Calculated properties

- Rb2AuAgSe2 (C2/m): r²SCAN calculated density 4.852 g/cc, average nearest-neighbor distance ⟨d_NN⟩ 2.793 angstrom, lattice parameter a 15.59 angstrom, b-axis lattice constant 5.026 angstrom, c 5.538 angstrom, interaxial angle β in the conventional cell 90.61 °
- MnZn6CoN2 (I4/mmm): GGA-PBEsol (remark: doubtful) calculated density 7.100 g/cc, average nearest-neighbor distance ⟨d_NN⟩ 2.100 angstrom, lattice parameter a 5.898 angstrom, c 7.183 angstrom, average nearest-neighbor distance around Co (CN = 2) 1.782 angstrom, average nearest-neighbor distance around Mn (CN = 2) 1.810 angstrom
- Ti7Au (P4/mmm): r²SCAN calculated density 6.449 g/cc, average nearest-neighbor distance ⟨d_NN⟩ 2.851 angstrom, lattice parameter a 5.809 angstrom, c 4.060 angstrom, mean radius of the first coordination shell around the titanium site 3.001 angstrom
- AuGeP (P3m1): GGA-PBEsol calculated density 9.669 g/cc, average nearest-neighbor distance ⟨d_NN⟩ 2.520 angstrom, lattice parameter a 3.586 angstrom, c 4.636 angstrom, ⟨d⟩ from the P site to its 6 NNs 2.535 angstrom
- LiAgPb2I6 (R3): r²SCAN calculated density 5.606 g/cc, average nearest-neighbor distance ⟨d_NN⟩ 3.048 angstrom, lattice parameter a 7.867 angstrom, c 21.40 angstrom, ⟨d⟩ from the I site to its 4 NNs 3.156 angstrom
- YCu6Sb (P4/mmm): r²SCAN calculated density 8.060 g/cc, average nearest-neighbor distance ⟨d_NN⟩ 2.728 angstrom, lattice parameter a 5.548 angstrom, c 3.963 angstrom, ⟨d⟩ from the Cu site to its 12 NNs 2.784 angstrom
- MgCdHg3S5 (R3m): r²SCAN calculated density 5.920 g/cc, average nearest-neighbor distance ⟨d_NN⟩ 2.526 angstrom, lattice parameter a 4.153 angstrom, c 50.63 angstrom, ⟨d⟩ from the S site to its 4 NNs 2.540 angstrom
- Au2SiS3 (Cc): r²SCAN calculated density 6.467 g/cc, average nearest-neighbor distance ⟨d_NN⟩ 2.195 angstrom, lattice parameter a 6.484 angstrom, b-axis lattice constant 12.98 angstrom, c 6.334 angstrom, interaxial angle β in the conventional cell 93.12 °
- AgAu2Cu2 (C2/m): r²SCAN calculated density 13.77 g/cc, average nearest-neighbor distance ⟨d_NN⟩ 2.642 angstrom, lattice parameter a 8.385 angstrom, b-axis lattice constant 4.068 angstrom, c 5.817 angstrom, interaxial angle β in the conventional cell 130.1 °
- SrTaO2 (C2/m): GGA-PBEsol calculated density 9.711 g/cc, average nearest-neighbor distance ⟨d_NN⟩ 2.277 angstrom, lattice parameter a 5.723 angstrom, b-axis lattice constant 3.284 angstrom, c 5.787 angstrom, interaxial angle β in the conventional cell 109.1 °
- CdSiBi2 (I-42d): r²SCAN calculated density 6.891 g/cc, average nearest-neighbor distance ⟨d_NN⟩ 2.751 angstrom, lattice parameter a 6.576 angstrom, c 12.45 angstrom, ⟨d⟩ from the Si site to its 4 NNs 2.702 angstrom
- In4N3Sb (Pmm2): r²SCAN calculated density 6.765 g/cc, average nearest-neighbor distance ⟨d_NN⟩ 2.266 angstrom, lattice parameter a 3.547 angstrom, b-axis lattice constant 7.977 angstrom, c 5.405 angstrom, ⟨d⟩ from the N site to its 4 NNs 2.204 angstrom
- NaLa2TaS4O2 (P1): r²SCAN calculated density 4.959 g/cc, average nearest-neighbor distance ⟨d_NN⟩ 2.293 angstrom, lattice parameter a 5.984 angstrom, b-axis lattice constant 6.597 angstrom, c 6.696 angstrom, mean O NN distance 1.949 angstrom
- Sr2Zn (I4/mcm): r²SCAN calculated density 3.451 g/cc, average nearest-neighbor distance ⟨d_NN⟩ 3.442 angstrom, lattice parameter a 7.952 angstrom, c 7.324 angstrom, ⟨d⟩ from the Zn site to its 10 NNs 3.486 angstrom
- InAl4P4N (R3m): r²SCAN calculated density 3.094 g/cc, average nearest-neighbor distance ⟨d_NN⟩ 2.250 angstrom, lattice parameter a 3.788 angstrom, c 46.73 angstrom, ⟨d⟩ from the N site to its 4 NNs 2.151 angstrom
- CdGe2Sn3Se6 (C2/m): r²SCAN calculated density 5.969 g/cc, average nearest-neighbor distance ⟨d_NN⟩ 2.782 angstrom, lattice parameter a 13.02 angstrom, b-axis lattice constant 5.847 angstrom, c 8.346 angstrom, interaxial angle β in the conventional cell 107.8 °